Calculated properties

## AsPdY (space group P31m), neutral vacancy on the Y sublattice, 27-atom cell, μ_i = μ_i(pure element)
r2SCAN+D3(BJ)-ATM results
formation energy: 4.05 eV

## Ba3Au3In6SiGe2 (space group Fmm2)
r2SCAN meta-GGA results
volumetric mass density: 8.037 g cm⁻³
⟨d_NN⟩: 2.840 angstrom
unit-cell parameter a: 6.633 angstrom
unit-cell edge length b: 19.89 angstrom
c-axis length: 11.68 angstrom
mean Ge NN distance: 2.570 angstrom

## YS2 (yttrium disulfide) (space group C2/m)
DFT-LDA results
m_e*: 0.41 m_e

## Cl4CsK2Rb (space group P2/m), neutral vacancy on the K sublattice (site 2 of 2), 32-atom cell, μ_i = μ_i(pure element)
HSE06 hybrid DFT results
remark: doubtful: it includes the strain energy of another functional's geometry
formation energy: 6.12 eV

## Al7AsGaP7 (space group Cm), Si substituting for Al (site 5 of 7), 14.3% Si-doped
HSE06 hybrid DFT results
remark: doubtful
calculated widest gap in the density of states around E_F: 1.500 eV

## Co3FeSc2, (10-10) film, film thickness ~8 Å, plane indexed on the ordered lattice, Zr replacing the outermost Sc atoms
r2SCAN meta-GGA results
net magnetic moment μ: 0.94 μ_B/atom

## Mg4RhNi (space group I422), (100) surface, 12.4 Å film
DFT-LDA results
calculated energy band gap: 0.00 eV

## B4BaPt4 (space group I4/m), (001) surface plane, 5.3 Å slab
r2SCAN+SOC results
calculated energy band gap: 0.00 eV

## La2IrPt3Ga4 (space group C222), Si substituting for Ga (site 3 of 3), 1 in 12
r2SCAN meta-GGA results
electronic density of states near the Fermi level (within about 0.4 eV): 0.523 states/eV per atom

## Pt2Ni3Sn4 (space group P3m1), (11-20) surface, 4.2 Å film
HSE06 hybrid DFT results
electronic density of states near the Fermi level (within about 0.2 eV): 0.409 states/eV per atom

## Ba2ZnAl2 (space group Immm)
DFT (PBEsol) results
formation energy: -0.15 eV atom⁻¹

## As2SiTi3Zr3 (space group P-62m), (10-10) surface plane, 17.9 Å slab
r2SCAN+SOC results
electronic density of states near the Fermi level (within about 0.2 eV): 0.657 states/eV per atom